Computed values

Within transition-state theory on HSE06-D3(BJ)//r2SCAN+rVV10, the reaction SiH2Cl2(g) → SiHCl2* + H* (dissociative adsorption) at two neighbouring atoms of a step's edge (bare Si and bare Si) on otherwise H-passivated Si(001)-2×1 surface with non-rebonded SB steps (4.73 nm² supercell) (remark: r2SCAN+rVV10 missed its lab check on barriers; a spin crossing wasn't calculated) is found to have a log10(k/s⁻¹) from the adsorbed state at 800 °C of 10.7 and a log10(k/s⁻¹) from the adsorbed state at 1000 °C of 10.9.